Calculated properties

HSE06 on r2SCAN geometries predicts that an In atom (bonded to 5 O at 2.06 to 2.31 Å) in amorphous In-Zn oxide (In:Zn = 1:1) (defect-free, quenched sample 5) (remark: such values missed their lab check, which had only other elements; a learned potential made the glass; the sign means little, as η is near 1) has a ¹¹⁵In NMR quadrupolar coupling parameter C_Q of 151 MHz.
r2SCAN predicts that an In atom (bonded to 4 O and 1 H; to 6 O without the defect; 1.91 Å from the defect) at an O vacancy with one H 4.0 Å away (charge -1; as H on metal; the missing O was bonded to 1 In, 1 Ga and 1 Zn; the metals nearest to the vacant site are Ga at 1.4 Å, In at 1.7 Å, Zn at 2.2 Å, Zn at 3.3 Å and In at 3.5 Å) in a-InGaZnO₄ (remark: such values missed their lab check, which had only other elements; a learned potential made the glass; metals trap two of the electrons, and in HSE06 such forms are almost never as stable as charge +1) has a ¹¹⁵In NMR quadrupolar coupling parameter C_Q of 120 MHz and a quadrupolar asymmetry parameter η_Q of 0.53.
LAK on r2SCAN geometries predicts that an In atom (bonded to 6 O; 3.19 Å from the defect) at an O vacancy holding two H (charge +2; as one H on metal and a hydroxyl; the missing O was bonded to 1 In and 2 Ga; nearest metals Ga at 1.9 Å, In at 2.2 Å, Ga at 2.5 Å, Ga at 2.8 Å and Ga at 3.6 Å) in amorphous ternary oxide containing indium and gallium in a mole ratio of 1 to 2 (remark: such values missed their lab check, which had only other elements; a learned potential made the glass) has a ¹¹⁵In NMR quadrupolar coupling parameter C_Q of -250 MHz.
HSE06 on r2SCAN geometries gives an In atom (bonded to 6 O at 2.13 to 2.29 Å) in amorphous ternary oxide containing indium and zinc in a mole ratio of 5 to 1 (quenched structure 5, no defects) (remark: such values missed their lab check, which had only other elements; a learned potential made the glass) a ¹¹⁵In NMR quadrupolar coupling parameter C_Q of 133 MHz.
HSE06 on r2SCAN geometries gives an In atom (bonded to 5 O at 2.10 to 2.35 Å) in amorphous In-Ga-Zn-O (In:Ga:Zn = 5:1:6) (quenched structure 7, no defects) (remark: such values missed their lab check, which had only other elements; a learned potential made the glass) a ¹¹⁵In NMR quadrupolar coupling parameter C_Q of -232 MHz.
LAK on r2SCAN geometries gives an In atom (with a share of the trapped electrons; neighbours O at 2.17, 2.20, 2.23, 2.24 and 2.24 Å; nearest metal Zn at 3.17 Å; 2.1 Å from the defect) at an O vacancy (charge 0; the missing O was bonded to 2 In and 2 Zn; nearest metals Zn at 1.7 Å, In at 2.1 Å, In at 2.1 Å, Zn at 2.7 Å and Zn at 3.3 Å) in amorphous In-Zn oxide (In:Zn = 1:2) (remark: such values missed their lab check, which had only other elements; a learned potential made the glass; it may ionize in a larger cell) a ¹¹⁵In NMR quadrupolar coupling parameter C_Q of -133 MHz and a quadrupolar asymmetry parameter η_Q of 0.53.
HSE06 on r2SCAN geometries gives an In atom (bonded to 4 O; to 5 O without the defect; 2.27 Å from the defect) at an O vacancy with one H 4.2 Å away (charge -1; as H on metal; the missing O was bonded to 1 In and 2 Ga; the metals nearest to the vacant site are Zn at 1.7 Å, In at 1.8 Å, In at 2.3 Å, In at 2.4 Å and Ga at 3.5 Å) in amorphous In-Ga-Zn-O (In:Ga:Zn = 4:1:1) (remark: such values missed their lab check, which had only other elements; a learned potential made the glass; metals trap two of the electrons, and in HSE06 such forms are almost never as stable as charge +1) a ¹¹⁵In NMR quadrupolar coupling parameter C_Q of 289 MHz.
r2SCAN predicts that an In atom (bonded to 6 O at 2.11 to 2.24 Å) in amorphous In-Ga-Zn oxide (In:Ga:Zn = 2:1:3) (defect-free, quenched sample 4) (remark: such values missed their lab check, which had only other elements; a learned potential made the glass) has a ¹¹⁵In NMR quadrupolar coupling parameter C_Q of -147 MHz and a quadrupolar asymmetry parameter η_Q of 0.59.
r2SCAN gives an In atom (bonded to 5 O; 3.69 Å from the defect) at an O vacancy (charge 0; the missing O was bonded to 4 In; nearest metals In at 1.5 Å, In at 2.2 Å, In at 2.2 Å, In at 2.5 Å and In at 3.7 Å) in amorphous ternary oxide containing indium and gallium in a mole ratio of 3 to 1 (remark: such values missed their lab check, which had only other elements; a learned potential made the glass; the sign means little, as η is near 1) a ¹¹⁵In NMR quadrupolar coupling parameter C_Q of 274 MHz and a quadrupolar asymmetry parameter η_Q of 0.96.
HSE06 on r2SCAN geometries predicts that an In atom (bonded to 5 O and 1 H; to 5 O without the defect; 1.91 Å from the defect) at interstitial H (charge -1; as H on metal; nearest metals Zn at 1.9 Å, In at 1.9 Å, Zn at 2.2 Å, Zn at 2.5 Å and Zn at 3.2 Å) in amorphous In-Ga-Zn oxide (In:Ga:Zn = 1:1:4) (remark: such values missed their lab check, which had only other elements; a learned potential made the glass; usually not the lowest form at this charge; includes a lasting rearrangement of the glass) has a ¹¹⁵In NMR quadrupolar coupling parameter C_Q of 301 MHz.
r2SCAN predicts that an In atom (bonded to 6 O at 2.15 to 2.20 Å) in amorphous In-Ga-Zn-O (In:Ga:Zn = 5:1:3) (quenched structure 5, no defects) (remark: such values missed their lab check, which had only other elements; a learned potential made the glass) has a ¹¹⁵In NMR quadrupolar coupling parameter C_Q of 99 MHz and a quadrupolar asymmetry parameter η_Q of 0.70.
HSE06 on r2SCAN geometries gives an In atom (bonded to 6 O; 2.60 Å from the defect) at interstitial H (charge +1; as a hydroxyl; nearest metals In at 2.5 Å, In at 2.5 Å, In at 2.6 Å, In at 2.9 Å and Ga at 3.0 Å) in amorphous ternary oxide containing indium and gallium in a mole ratio of 2 to 1 (remark: such values missed their lab check, which had only other elements; a learned potential made the glass) a ¹¹⁵In NMR quadrupolar coupling parameter C_Q of 293 MHz.
r2SCAN gives an In atom (bonded to 4 O; 3.23 Å from the defect) at an O vacancy (charge +2; the missing O was bonded to 4 Zn; nearest metals Zn at 2.1 Å, Zn at 2.4 Å, Zn at 2.5 Å, Zn at 3.1 Å and Zn at 3.2 Å) in amorphous ternary oxide containing indium and zinc in a mole ratio of 1 to 5 (remark: such values missed their lab check, which had only other elements; a learned potential made the glass; includes a lasting rearrangement of the glass; the sign means little, as η is near 1) a ¹¹⁵In NMR quadrupolar coupling parameter C_Q of -168 MHz and a quadrupolar asymmetry parameter η_Q of 0.93.
HSE06 on r2SCAN geometries gives an In atom (bonded to 6 O; 3.39 Å from the defect) at interstitial H (charge +1; as a hydroxyl; nearest metals Ga at 2.3 Å, Zn at 2.3 Å, Ga at 2.4 Å, Ga at 2.5 Å and In at 2.8 Å) in amorphous In-Ga-Zn oxide (In:Ga:Zn = 1:4:1) (remark: such values missed their lab check, which had only other elements; a learned potential made the glass) a ¹¹⁵In NMR quadrupolar coupling parameter C_Q of 135 MHz.
r2SCAN gives an In atom (bonded to 6 O at 2.10 to 2.55 Å) in amorphous ternary oxide containing indium and gallium in a mole ratio of 1 to 1 (quenched structure 5, no defects) (remark: such values missed their lab check, which had only other elements; a learned potential made the glass) a ¹¹⁵In NMR quadrupolar coupling parameter C_Q of 267 MHz and a quadrupolar asymmetry parameter η_Q of 0.23.
HSE06 on r2SCAN geometries predicts that an In atom (neighbours O at 2.07, 2.09, 2.10, 2.18, 2.20 and 2.55 Å; nearest metal In at 3.01 Å; 2.95 Å from the defect) at interstitial H (charge +1; as a hydroxyl; nearest metals In at 2.4 Å, Zn at 2.6 Å, In at 2.6 Å, In at 2.9 Å and Ga at 3.0 Å) in amorphous In-Ga-Zn oxide (In:Ga:Zn = 3:1:1) (remark: such values missed their lab check, which had only other elements; a learned potential made the glass) has a ¹¹⁵In NMR quadrupolar coupling parameter C_Q of -251 MHz and a quadrupolar asymmetry parameter η_Q of 0.81.
r2SCAN predicts that an In atom (bonded to 6 O; to 5 O without the defect; 3.87 Å from the defect) at interstitial H (charge -1; as H on metal; nearest metals In at 1.9 Å, In at 1.9 Å, In at 2.5 Å, In at 3.1 Å and In at 3.4 Å) in amorphous ternary oxide containing indium and zinc in a mole ratio of 2 to 1 (remark: such values missed their lab check, which had only other elements; a learned potential made the glass; the structure isn't a minimum in HSE06; usually not the lowest form at this charge; includes a lasting rearrangement of the glass) has a ¹¹⁵In NMR quadrupolar coupling parameter C_Q of 232 MHz and a quadrupolar asymmetry parameter η_Q of 0.18.
HSE06 on r2SCAN geometries gives an In atom (bonded to 5 O; 3.48 Å from the defect) at an O vacancy (charge +2; the missing O was bonded to 2 In, 1 Ga and 1 Zn; nearest metals In at 2.1 Å, Ga at 2.4 Å, In at 2.7 Å, Zn at 2.7 Å and In at 3.5 Å) in amorphous In-Ga-Zn-O (In:Ga:Zn = 2:1:1) (remark: such values missed their lab check, which had only other elements; a learned potential made the glass) a ¹¹⁵In NMR quadrupolar coupling parameter C_Q of -335 MHz.
r2SCAN gives an In atom (bonded to 5 O; to 4 O without the defect; 3.87 Å from the defect) at an O vacancy (charge +2; the missing O was bonded to 1 In and 2 Ga; nearest metals Ga at 1.9 Å, Ga at 2.3 Å, In at 2.5 Å, In at 3.0 Å and Ga at 3.2 Å) in amorphous In-Ga-Zn-O (In:Ga:Zn = 2:3:1) (remark: such values missed their lab check, which had only other elements; a learned potential made the glass) a ¹¹⁵In NMR quadrupolar coupling parameter C_Q of -185 MHz and a quadrupolar asymmetry parameter η_Q of 0.36.
HSE06 on r2SCAN geometries gives an In atom (bonded to 6 O at 2.12 to 2.23 Å) in amorphous In-Ga-Zn-O (In:Ga:Zn = 3:2:1) (quenched structure 5, no defects) (remark: such values missed their lab check, which had only other elements; a learned potential made the glass) a ¹¹⁵In NMR quadrupolar coupling parameter C_Q of 135 MHz.
r2SCAN gives an In atom (bonded to 6 O at 2.06 to 2.27 Å) in amorphous In-Ga-Zn oxide (In:Ga:Zn = 2:1:2) (defect-free, quenched sample 5) (remark: such values missed their lab check, which had only other elements; a learned potential made the glass) a ¹¹⁵In NMR quadrupolar coupling parameter C_Q of 197 MHz and a quadrupolar asymmetry parameter η_Q of 0.61.
r2SCAN predicts that an In atom (bonded to 5 O; 3.96 Å from the defect) at an O vacancy holding one H (charge -1; as H on metal; the missing O was bonded to 4 In; nearest metals In at 1.9 Å, In at 2.2 Å, In at 2.4 Å, In at 2.4 Å and In at 3.4 Å) in amorphous In2O3 (remark: such values missed their lab check, which had only other elements; a learned potential made the glass; it may ionize in a larger cell; metals trap two of the electrons, and in HSE06 such forms are almost never as stable as charge +1; includes a lasting rearrangement of the glass) has a ¹¹⁵In NMR quadrupolar coupling parameter C_Q of -252 MHz and a quadrupolar asymmetry parameter η_Q of 0.55.
r2SCAN predicts that an In atom (bonded to 5 O; 3.46 Å from the defect) at an O vacancy with one H 2.5 Å away (charge -1; as H on metal; the missing O was bonded to 2 In and 1 Ga; the metals nearest to the vacant site are In at 1.4 Å, Ga at 1.6 Å, In at 2.2 Å, In at 3.2 Å and In at 3.5 Å) in amorphous In-Ga-Zn-O (In:Ga:Zn = 10:1:1) (remark: such values missed their lab check, which had only other elements; a learned potential made the glass; metals trap two of the electrons, and in HSE06 such forms are almost never as stable as charge +1) has a ¹¹⁵In NMR quadrupolar coupling parameter C_Q of 213 MHz and a quadrupolar asymmetry parameter η_Q of 0.87.